- Cu3As2 [C2/m, no. 12]: r²SCAN+rVV10 calculated density 7.12 g cm⁻³, formation energy with respect to competing phases 14 meV/atom, E_coh 3.69 eV/atom, DOS at the Fermi level 0.24 per eV per atom
- InAlSi2S6 [I4/mcm, no. 140]: HSE06 computed electronic band gap 2.76 eV
- YZrAsS5 [P212121]: r²SCAN+rVV10 ΔEf -1.47 eV/atom
- MgSb2O6 [P42/mnm, no. 136]: r²SCAN shear elastic modulus 107 GPa, Young's modulus of elasticity 270 GPa
- GaSn2Sb [Pmm2]: r²SCAN+rVV10 net spin moment 0.00 μB per atom
- CuV2Se4 [Fd-3m, no. 227]: r²SCAN largest atom-resolved magnetic moment 1.67 μB, net magnetization 0.26 T, magnitude of the spin polarisation of the Fermi-level density of states 81 %, magnetic energy difference ΔE = E_other − EFM (lowest-energy other order) 25 meV per magnetic atom
- MoCrC2 [Pmm2, no. 25]: derived from PBEsol and from the RPA on formation and cohesion (on r²SCAN's orbitals) unsigned error in the DFT E_form relative to RPA 0.06 eV/atom
- WCuSi2 [P21/m, no. 11]: r²SCAN net spin moment 0.00 μB per atom